{"formula": "InAl2NAs2", "case": "slab model of the (11-20) surface, thickness: approx. 8 Å, indexing: ordered cell", "xc": "PBEsol", "calculated band gap [eV]": 0.89}
{"formula": "FrK2NbO4", "sg": "I-42m", "case": "(100)-oriented surface, 9.7 Å thick", "xc": "HISS", "calculated band gap [eV]": 4.85}
{"formula": "Mo2C", "sg": "R-3m", "case": "(11-20) surface, 5.9 Å film", "xc": "PBEsol+DMFT", "calculated band gap [eV]": 0.00, "observed": "bulk MoC0.5 (alloy, β, hexagonal, P63/mmc): band gap 0 eV (a metal, no gap)"}
{"formula": "SnO2 (tin(IV) oxide)", "sg": "Fd-3m", "case": "(001)-oriented surface, 4.5 Å thick", "xc": "HSE06@PBE", "calculated band gap [eV]": 2.83, "observed": "bulk SnO2 (phase not stated): band gap 3.6 eV (bulk, approximate)"}
{"formula": "K2NaTiOF5", "sg": "I4mm", "case": "(100)-oriented surface, 11.7 Å thick", "xc": "HSE06", "calculated band gap [eV]": 5.99}
{"formula": "SnGeO4", "sg": "I41md", "case": "(110) surface, 9.2 Å film", "xc": "HISS", "calculated band gap [eV]": 4.50}
{"formula": "Ca2LaAg2Ge2", "case": "slab model of the (11-20) surface, thickness ≈ 11 Å, indices referred to the ordered cell, Cu substituted for the outermost Ag", "xc": "HSEsol", "calculated band gap [eV]": 0.00}
{"formula": "Hf3Sc3Ru4Ga2", "sg": "I4/mmm", "xc": "HISS", "calculated band gap [eV]": 0.00}